Simulation summary

r2SCAN run on AgCa₃In₁₂ (#123) finished: interband contribution to ε2 at 0.5 eV = 102, interband contribution to ε2 at 0.75 eV = 95, interband contribution to ε2 at 1 eV = 70, interband contribution to ε2 at 1.25 eV = 48, interband contribution to ε2 at 1.5 eV = 32, interband contribution to ε2 at 2 eV = 16
r2SCAN run on AuHfTa (#129) finished: DOS at EF with SOC = 0.75 per eV per atom
r2SCAN run on Al₂LaPd₂ (#139) finished: Fermi-level density of states = 0.69 per eV per atom
r2SCAN run on Ba₆CuIn₂N (#12) finished: volume magnetization μ0M = 0.051 T, spin polarization at EF = -53 %
r2SCAN+rVV10 run on BaPRhSr (#38) finished: interband contribution to ε2 at 0.5 eV = 8.2, interband contribution to ε2 at 0.75 eV = 8.8, interband contribution to ε2 at 1 eV = 4.9, interband contribution to ε2 at 1.25 eV = 3.9, interband contribution to ε2 at 1.5 eV = 11, interband contribution to ε2 at 2 eV = 22
r2SCAN run on BaNb₁₀O₁₉Si (#173) finished: ΔE_hull = 0.0 meV/atom, cohesive energy Ec = 6.81 eV per atom, volumetric mass density = 6.11 g/cm³
r2SCAN run on SrEr2O4 (Pnma) finished: electron m* (∥ b) = 0.50 m₀, effective electron mass in the c direction = 0.81 m₀, electron effective mass along the a axis = 1.2 m₀
r2SCAN run on Co₄Ge₆Sr (#121) finished: ⟨q_Bader⟩(Sr) = 1.30 e, ⟨q_Bader⟩(Co) = -0.27 e, ⟨q_Bader⟩(Ge) = -0.04 e